First-principles data

1. Cs2NbIBr5 (I4mm): r²SCAN+rVV10 mean Bader basin volume (Cs) 37.4 Å³, mean Bader basin volume (Nb) 13.6 Å³, mean Bader basin volume (I) 44.3 Å³, mean Bader basin volume (Br) 37.5 Å³
2. bcc Rb: LAK bulk modulus 3 GPa [expt.: bulk modulus = 2.6 GPa (cubic, 298 K)]
3. chalcopyrite MgGeAs2(101)/tetragonal AgGaSe2(101) stack, fit 2: r²SCAN+rVV10 work of separation 0.78 J/m², interface dipole -0.63 eV
4. Cs2Te5 (Cmcm): r²SCAN+rVV10 and r²SCAN electron polaron mass 0.51 m_e
5. SnGeO4 (Cmmm), Al on Sn's site, in the growth that favours it most: r²SCAN with HSE06 band edges (remark: further charges may be stable) formation energy with Fermi level at valence band top (charge 0) 1.39 eV
6. monoclinic ZrO2, N_O-Sr_Zr complex: r²SCAN transition level above valence band (+3/+2) 0.60 eV, transition level above valence band (-1/-3) 1.80 eV
7. KPbFeOF6 (P2_1/m): r²SCAN+U shifted to the HSE06 gap refractive index at long wavelengths 1.57, electronic permittivity 2.48, refractive index at 589 nm 1.60, birefringence at long wavelengths 0.049, birefringence at 589 nm 0.052, Abbe number 36
8. hexagonal Laves phase HfFe2: r²SCAN + SOC orbital moments (spins along c, Hf) -0.043 μB, orbital moments (spins along a, Hf) -0.045 μB
9. trigonal Sm2O2Se(01-11)/sulvanite-type Cu3VSe4(100) stack: r²SCAN+rVV10 work of separation 0.66 J/m², interface dipole -0.90 eV
10. BaSnF6 (R-3), Nb_Sn, in the growth that favours it most: r²SCAN with HSE06 band edges formation energy with Fermi level at valence band top (charge +1) -4.96 eV, formation energy with Fermi level at valence band top (charge 0) 1.02 eV, formation energy with Fermi level at valence band top (charge -1) 7.85 eV
11. IrVO5 (C2/c), iridium-193 Mössbauer spectra: r²SCAN quadrupole splitting (Ir) 2.75 mm/s, field gradient Vzz (Ir) 16.8 ×10²¹ V/m², field gradient's asymmetry (Ir) 0.62
12. HgAuAsS3 (Cc): r²SCAN+rVV10 quadrupole coupling size (Au) 525 MHz, highest NQR line (Au) 271 MHz